Formula  Case  Method  Remark  Result
two-layer PtSSe on SnS2 heterostructure in the AbC AcB stacking, with Se-Pt-S sequence from the bottom in the top layer  anion positions in capital letters, lowest plane first, strained to remove the lattice mismatch  optB86b-vdW  not checked against measurements  change in electrostatic potential from the bottom vacuum to the top vacuum -628.6 mV; rigid-layer shear (C) mode frequency 17.8 cm^-1; rigid-layer LBM frequency 30.2 cm^-1
bilayer of GaSe-type GaInS2 (S-In-Ga-S from the bottom) on ZrS2 in AbC BaaB stacking  anion positions in capital letters, lowest plane first, strained to remove the lattice mismatch  HSE06-D3(BJ) on r²SCAN+rVV10 geometries  not checked against measurements  change in electrostatic potential from the bottom vacuum to the top vacuum 409.4 mV
bilayer of BiTeI (Te-Bi-I from the bottom) in AbC CaB stacking  sites labeled bottom to top, uppercase for anions and lowercase for cations  HSE06-D3(BJ) on r²SCAN+rVV10 geometries  not checked against measurements  change in electrostatic potential from the bottom vacuum to the top vacuum -858.1 mV
a bilayer of WSiGeN4 (N-Ge-N-W-N-Si-N from the bottom) on MoSi2N4 in AbBcBbA AbBcBbA stacking  sites lettered from the bottom, anions in capitals, strained to a common lattice  HSE06-D3(BJ) on r²SCAN+rVV10 geometries  not checked against measurements  change in electrostatic potential from the bottom vacuum to the top vacuum 560.9 mV
PtSSe (S-Pt-Se from the bottom) on PtSe2 bilayer with the PtSe2 layer on AbC and the PtSSe layer on BcA sites  anion positions in capital letters, lowest plane first, strained to remove the lattice mismatch  optB86b-vdW  not checked against measurements  change in electrostatic potential from the bottom vacuum to the top vacuum 499.2 mV; rigid-layer shear (C) mode frequency 11.8 cm^-1; rigid-layer LBM frequency 28.0 cm^-1
two-layer SnSSe on SnSe2 heterostructure in the AbC CaB stacking, with S-Sn-Se sequence from the bottom in the top layer  anion positions in capital letters, lowest plane first, strained to remove the lattice mismatch  optB86b-vdW  not checked against measurements  change in electrostatic potential from the bottom vacuum to the top vacuum 327.6 mV
α-In2Se3-type In2S3 bilayer with AbBcA BaCcB stacking and the fourfold-coordinated cations of both layers away from the interface  out-of-plane pressure of 1 GPa, stacking labeled bottom to top, anions in uppercase  HSE06-D3(BJ) on r²SCAN+rVV10 geometries  not checked against measurements; a layer's own planes slip at some shifts, so it may keep its form only by symmetry  change in electrostatic potential from the bottom vacuum to the top vacuum -8.9 mV
bilayer of GaSe-type Ga2SSe (Se-Ga-Ga-S from the bottom) on GaS in AbbA CaaC stacking  anion positions in capital letters, lowest plane first, strained to remove the lattice mismatch  rev-vdW-DF2  not checked against measurements  change in electrostatic potential from the bottom vacuum to the top vacuum -214.9 mV; rigid-layer shear (C) mode frequency 15.2 cm^-1; rigid-layer LBM frequency 28.2 cm^-1